* CuAl (space group C2/m), (100) surface, outer planes as cut: Cu/Al/Al/Cu at depths of 0.0/0.9/1.2/1.3 Å, axes: 12.1 × 4.1 × 6.9 Å: optB88-vdW//rev-vdW-DF2 (remark: not checked against measurements) surface energy 1.6 J/m²
* amorphous In-Ga-Zn oxide (In:Ga:Zn = 1:3:6), Zn atom (bonded to 4 O; 2.46 Å from the defect) at interstitial H (charge -1; as a hydroxyl; nearest metals Ga at 2.4 Å, Zn at 2.5 Å, Zn at 2.6 Å, Zn at 2.7 Å and Ga at 2.9 Å): r2SCAN (remark: such values missed their lab check; a learned potential made the glass; metals trap two of the electrons, and in HSE06 such forms are almost never as stable as charge +1; includes a lasting rearrangement of the glass) quadrupole coupling C_Q of ⁶⁷Zn 20.7 MHz, field-gradient asymmetry η 0.55
* the reaction SiH2Cl* → SiHCl* + H* on Si-terminated tetragonal WSi2(112): rev-vdW-DF2 (remark: this method missed its lab check) activation barrier from the adsorbed reactant 0.50 eV
* gas-phase reaction SnMeCl3 → SnMeCl2 + Cl: PBE0-D3(BJ) Sn-Cl distance to the leaving ligand in the reactant 2.311 Å, total Wiberg-Mayer bond order to the leaving ligand 0.83, relaxed force constant of the bond that breaks 232 N/m, Bader charge on the leaving ligand in the reactant -0.56 e, electronic dissociation energy to unrelaxed fragments 378 kJ/mol
* CHNHC adsorbed on Ru(10-11): rev-vdW-DF2 net Bader charge on the adsorbate -0.81 e, work function change on adsorption (one adsorbate per 0.93 nm²) -0.66 eV, highest harmonic wavenumber of the adsorbate 3310 cm-1
* reaction Mo((CH3)3CN)2(N(CH3)2)2(NH3)* → Mo((CH3)3CN)2(N(CH3)2)2* + NH3* on Mo/N-terminated β-Mo2N(001): rev-vdW-DF2 (remark: this method puts whole depositions too far uphill; the program warned about an electronic state) reaction energy (each species adsorbed separately) -0.89 eV
* β-Si3N4(0001) with 6.0 Si-H and 6.0 NH per nm², recoil ejection of NH from the surface, kick along the outward normal to the group NH as a whole, which has 2 N-Si bonds to the surface and whose N lies 1.22 Å below the highest atom, 1.50 nm² cell at 0 K, one trajectory after a recoil of 11.21 eV: r2SCAN molecular dynamics force pulling the NH back (at 80.44 fs) -0.43 eV/Å, force pulling the NH back (at 106.24 fs) -0.01 eV/Å
* the gas-phase dissociative electron attachment e⁻ + LaCl2 → LaCl⁻ + Cl: PBE0-D3(BJ)//ωB97X-D3(BJ) (remark: not checked against measurements) thermochemical threshold energy at 0 K 4.25 eV
* amorphous Ga2O3, O atom (bonded to 3 Ga; 2.75 Å from the defect) at interstitial H (charge +1; as a hydroxyl; nearest metals Ga at 2.4 Å, Ga at 2.5 Å, Ga at 3.0 Å, Ga at 3.3 Å and Ga at 3.4 Å): r2SCAN (remark: not checked against measurements; a learned potential made the glass; without the cell's charged background, about 0.2 eV higher per unit of positive charge; with the core hole its sign may differ) initial-state O 1s binding-energy shift (relative to its element's mean in the defect-free film) 0.00 eV, initial-state O 1s binding-energy shift (relative to the same atom without the defect) 0.13 eV
* an adlayer of SiF on Ir(111), 1.03 nm² cell: rev-vdW-DF2 (remark: the surface itself rearranges) work function (11.6 per nm²) 5.99 eV, mean Bader charge per adsorbate (11.6 per nm²) 1.05 e
* free-standing ZrO2 slab (parent phase: monoclinic P21/c, orientation: (100), cation layers: 6), at -3% biaxial strain, bare: r2SCAN+rVV10 (remark: not checked against measurements) mean bond length of O bound to 2 cations (at the surface) 1.98 Å, mean Bader charge of O bound to 2 cations (at the surface) -1.23 e, mean bond length of O bound to 4 cations (at the surface) 2.21 Å, mean Bader charge of O bound to 4 cations (at the surface) -1.38 e
* complex of added H and an O dangling bond (two Al nearest neighbors) in the vicinity of the a-Al2O3/single-layer MoS2 interface, 2.0 Å into the amorphous Al2O3 from interface 2: r2SCAN+rVV10 (remark: one site in one model; shallow levels aren't counted; a lower structure may be missing; a lower state of another sort isn't counted) stable charge across the gap of monolayer MoS2 0.00 e
* MgRh6As4 (space group P-6m2), r2SCAN structure: HSE06 + Boltzmann transport with a constant relaxation time (remark: the same calculation in r2SCAN missed its lab check on Hall coefficients for a constant mean free path) ordinary weak-field Hall coefficient at 295 K (negative if electron-like) (field along a) 1.70 ×10⁻¹⁰ m³/C, ordinary weak-field Hall coefficient at 295 K (negative if electron-like) (field along c) 3.18 ×10⁻¹⁰ m³/C, ordinary weak-field Hall coefficient at 295 K (negative if electron-like) (averaged over directions) 2.19 ×10⁻¹⁰ m³/C
* L21 Ni2TaGa, r2SCAN structure: r2SCAN+SOC + Boltzmann transport with a constant mean free path (remark: the same calculation in r2SCAN missed its lab check; the lattice has imaginary phonons at 295 K in one or more functionals) ordinary weak-field Hall coefficient at 295 K (negative if electron-like) 2.86 ×10⁻¹⁰ m³/C
* reaction Ti(N(CH3)2)3Cp(g) + 3 SiH3Cl(g) → TiSi2(s) + SiHCl3(g) + 3 CH3NCH2(g) + 5/2 C2H4(g) + 3 H2(g): optB88-vdW//rev-vdW-DF2 (remark: this method missed its lab check, putting depositions too far uphill) electronic reaction energy 4.06 eV, reaction free energy with each gas at 1 bar (200 °C) 0.02 eV, reaction free energy with each gas at 1 bar (300 °C) -0.75 eV, reaction free energy with each gas at 1 bar (400 °C) -1.52 eV
* polar orthorhombic (Pca21) Hf0.5Zr0.5O2 with Ti on 6.25% of the cation sites, stress-free, one quasi-random Hf15Zr15Ti2O64 cell: r2SCAN+rVV10 (remark: not checked against measurements) mean optical permittivity 5.02
* low-density a-InGaZnO4 model with ρ = 5.24 g·cm⁻³, O atom (bonded to 2 In and 2 Zn; 3.77 Å from the defect) at interstitial H (charge -1; as H on metal; nearest metals Ga at 1.6 Å, Zn at 1.8 Å, Ga at 3.0 Å, Zn at 3.2 Å and Ga at 3.3 Å): r2SCAN (remark: not checked against measurements; a learned potential made the glass; usually not the lowest form at this charge; without the cell's charged background, about 0.2 eV higher per unit of positive charge; with the core hole its sign may differ) initial-state O 1s binding-energy shift (relative to its element's mean in the defect-free film) -0.30 eV, initial-state O 1s binding-energy shift (relative to the same atom without the defect) 0.00 eV
* two-atom system of uncharged Os and Au in free space, lowest electronic state found, relative to the separate atoms: scalar-relativistic CCSD(T) (remark: not checked against measurements; lacks spin-orbit coupling, which matters here) interaction energy (2.2 Å apart) -0.856 eV, interaction energy (2.4 Å apart) -1.639 eV
* H interstitial in 1:3:2 (In:Ga:Zn) amorphous In-Ga-Zn oxide, 168-atom sample no. 5, Fermi level at the conduction band minimum, against ½H2: DD-PBE0 (remark: a learned potential made the glass; the activation energy is too high, to judge by measurements; the highest saddle's energy is only estimated) lowest formation energy plus long-range migration barrier (charge +1) 1.15 eV
* amorphous oxide with a metal composition of In:Ga:Zn = 1:2:1, O atom (bonded to 1 In and 2 Ga at 1.80 to 2.09 Å), defect-free, quenched sample 4: r2SCAN (remark: such values missed their lab check; a learned potential made the glass) quadrupole coupling C_Q of ¹⁷O 6.67 MHz, field-gradient asymmetry η 0.22
* an isolated pair of neutral Sc and Hg atoms, lowest electronic state found, spin-unrestricted: scalar-relativistic CCSD(T) (remark: unlike r2SCAN's) net number of unpaired spins (2.2 Å apart) 1, net number of unpaired spins (2.4 Å apart) 1, net number of unpaired spins (2.6 Å apart) 1
* two-atom system of uncharged Pt and Au in free space, lowest electronic state found, relative to the separate atoms: scalar-relativistic LDA (remark: not checked against measurements; lacks spin-orbit coupling, which matters here) interaction energy (2 Å apart) -0.888 eV, interaction energy (2.2 Å apart) -2.951 eV, interaction energy (2.4 Å apart) -3.367 eV
* amorphous Al2O3 surface bearing 7.2 OH groups per nm², reaction Mo(CO)6 → Mo(CO)5* + CO at a full inhibitor layer of 2,2,6,6-tetramethyl-3,5-heptanedione (enol) (bound by Hthd + OH* → C11H19O2* + H2O; 1.8 per nm²), less one molecule per cell,, 1.11 nm² cell: r2SCAN+rVV10 (remark: one patch of a glass that a learned potential made; the slab has a lower form) reacting Mo-O distance at the transition state 2.67 Å, reacting Mo-C distance at the transition state 2.69 Å
* pristine GaAs(110), surface Ga atom (bonded to 3 As, and to S of the adsorbate; 0.4 Å below the adsorbate-free surface's top heavy atom) beside intact adsorbed EtSH, coverage 0.74 per nm²: r2SCAN ΔSCF on r2SCAN+rVV10 geometries (remark: its lab check passed, but had no case like this) core-level Ga 2p3/2 binding-energy shift (relative to the substrate's own line) 0.08 eV, initial-state part of the Ga 2p3/2 shift (relative to the substrate's own line) -0.13 eV, final-state (screening) part of the Ga 2p3/2 shift (relative to the substrate's own line) 0.21 eV
* gaseous CHI3, name: triiodomethane: ωB97M-V//ωB97X-D3(BJ) I 5p share of the extra electron's orbital in the relaxed anion 56 %, C 2p share of the extra electron's orbital in the relaxed anion 26 %, C 2s share of the extra electron's orbital in the relaxed anion 13 %, root-mean-square radius of the extra electron's orbital in the relaxed anion 2.4 Å
* N2H4(a) → 2 NH2(a) over W(110): optB88-vdW//rev-vdW-DF2 (remark: the same calculation in rev-vdW-DF2 missed its lab check) activation barrier from the adsorbed reactant 0.21 eV, energy of the transition state relative to the gas-phase reactant -1.59 eV
* Zr-doped polar orthorhombic HfO2 (Pca2₁) with Zr on 75% of cation sites, stress-free, one quasi-random Zr24Hf8O64 cell, uniform polarization reversal through the tetragonal structure: r2SCAN (remark: not checked against measurements) switching barrier 50.4 meV per formula unit, energy of the reversed state relative to the start, with the dopants left in place 0.0 meV per formula unit, spontaneous polarization (half the charge switched along c) 51.9 μC/cm²
* second transition state in the aqueous cleavage of the B-O bond of B(OH)2-OSi(OH)3 (a cluster model of borosilicate glass) by HO2⁻ (keeping its O-O bond), 3 further explicit waters, etchant at 1 mol/L, associative path; at this point: B-O breaks: B3LYP-D4/C-PCM B-O distance (bond to the leaving group) 2.101 Å, magnitude of the imaginary frequency 204 cm-1
* MoSi2 (moly disilicide) (space group I4/mmm), freestanding NW (wire axis ∥ [110], D = 1.26 nm), 42 atoms per repeat, as Mo14Si28, 300 K, current along the wire: r2SCAN (remark: not checked against measurements; magnetic here, unlike the bulk, perhaps spuriously; functionals differ widely on its moments; its moments gain little, and may vanish with more k-points) ballistic conductance (Fermi level shifted by -0.2 eV) 2.63 G₀, ballistic conductance (Fermi level shifted by -0.1 eV) 3.15 G₀, ballistic conductance (Fermi level shifted by +0.1 eV) 2.78 G₀, ballistic conductance (Fermi level shifted by +0.2 eV) 3.35 G₀
* Cu2 supported on trimethylsilylated α-cristobalite SiO2(101) with OSiMe3 and OH surface densities of 2.4 and 2.4 nm⁻², respectively, lowest form found, unreacted with the surface: r2SCAN+rVV10 (remark: this method missed its lab check; an atom lies within the surface; may include a change of the surface itself) binding energy per atom against isolated adatoms (positive if bound) 1.26 eV, energy to detach one atom as an isolated adatom 2.52 eV
* free-standing (011) slab of polar orthorhombic (Pca21) HfO2 with 4 cation layers, polar axis c, with 3 H2O taken up on each face and 1 × (H⁺ taken off on the positive face and H⁺ added on the negative face) per 37 Å² cell: r2SCAN+rVV10 (remark: not checked against measurements) mean bond length of H2O bound to 1 cation (at the polarization's positive face) 2.15 Å, mean Bader charge of H2O bound to 1 cation (at the polarization's positive face) 0.01 e
* Si (elemental silicon) (space group Fd-3m), ordered substitutional alloy with Sn occupying 1/32 of the Si sites, neutral Si31Sn cell of symmetry I-43m, in tension along [111], other stresses relaxed: r2SCAN transverse strain (perpendicular to the load and to [1-10], at 15% tensile strain) -1.5 %, transverse strain (perpendicular to the load and to [1-10], at 17.5% tensile strain) -1.7 %, transverse strain (perpendicular to the load and to [1-10], at 20% tensile strain) -1.8 %, transverse strain (perpendicular to the load and to [1-10], at 22.5% tensile strain) -1.7 %